Simulation summary

FeRhO3 in R3c was studied in r2SCAN+U, where its m_net per magnetic atom (spins free to rotate) equals 0.00 μB. Within r2SCAN+U, VSiO3 in C2/c is found to have a mean atomic volume of 10.5 Å³/atom. Within r2SCANh, Zn4SbSe2Br in I-42m is found to have a magnetic moment per atom of 0.00 Bohr magnetons per atom. A (001) slab of BaFe2Ge2 in I4/mmm was studied in DFT (r2SCAN), where its workfunction equals 1.27 eV. Within hybrid DFT (HSE06), cadmium carbodiimide in R-3m is found to have a calculated direct band gap of 3.70 eV. Within DFT (r2SCAN), Co11Ni2Ga3 in R-3m is found to have a ρ of 8.88 g cm⁻³, a formation energy with respect to competing phases of 61 meV per atom, an energy of cohesion of 4.44 eV/atom and a density of states at the Fermi energy of 0.69 per eV per atom. LiMoO2 in Fd-3m was studied in the RPA on the spins' coupling (on r2SCAN+U's orbitals), where its FM stabilisation energy in the random-phase approximation (RPA) equals -430 meV per magnetic atom. GaS2 in Cc was studied in r2SCAN+rVV10, where its mean atomic volume equals 22.3 Å³/atom. CaZnUO5 in Pm was studied in DFT (r2SCAN), where its mean atomic volume equals 12.5 Å³/atom. Within r2SCAN+DMFT at 600 K with a fixed double counting, paramagnetic, CaVN2 in R-3m (double counting: fixed, bands: r2scan, kelvin: 600) is found to have a DMFT gap in the paramagnetic phase of 0.0 eV, a DMFT mass enhancement of 1.45, a γ per formula unit (DMFT) of 11.2 mJ/(mol K²), a largest dynamically screened local magnetic moment along a single axis in the paramagnetic phase (DMFT) of 0.41 μB and a largest DMFT instantaneous on-site magnetic moment (z component) of 1.67 μB. Within r2SCAN+U, MgCo2O3 in I4/mmm is found to have a mean atomic volume of 9.6 Å³/atom. Within r2SCAN+U, SrTi3O4 in P-1 is found to have a ρ of 4.52 g cm⁻³ and a formation energy with respect to competing phases of 103 meV per atom. Ru2AgP3 in Pmn2_1 was studied in r2SCAN+rVV10, where its mean atomic volume equals 15.4 Å³/atom. VC7S2 in P3 was studied in DFT (r2SCAN) (remark: the magnetic order is undecided), where its largest atomic magnetic moment equals 0.95 μB, its spontaneous magnetization equals 0.09 T, its magnitude of the spin polarisation P at the Fermi energy equals 50 % and its energy of the lowest non-ferromagnetic order relative to the ferromagnetic state equals 0.0 meV per magnetic atom. Within r2SCAN+rVV10, K3TiMnFeAs4 in Aem2 is found to have a mean atomic volume of 27.9 Å³/atom. Within r2SCAN+rVV10, CuInZrTe4 in C2/m is found to have an E_form of -0.62 eV/atom. Within DFT (PBEsol), a (112) slab of ScFe in I4/mcm is found to have a surface energy σ of 1.62 J/m². Within r2SCAN+rVV10, RbKS2 in P-62m is found to have a magnetic moment per atom of 0.00 Bohr magnetons per atom. Within r2SCAN+U+rVV10, Y2CoSnO6 in Pmc2_1 is found to have a ρ of 5.67 g cm⁻³ and a formation energy with respect to competing phases of 67 meV per atom. Within r2SCAN+U, Ru2VO6 in P2_1/c is found to have a mean atomic volume of 10.3 Å³/atom. Within DFT (r2SCAN), TbHfTaN4 in Pbca is found to have a ρ of 11.09 g cm⁻³. Co4Sn in R-3m was studied in DFT (r2SCAN), where its modulus of rigidity equals 63 GPa and its Young's modulus E equals 166 GPa. La-438 in I4/mmm was studied in r2SCAN+U, where its E_form equals -2.72 eV/atom. HfZr2O6 in Pbca was studied in DFT (r2SCAN), where its mean atomic volume equals 11.7 Å³/atom.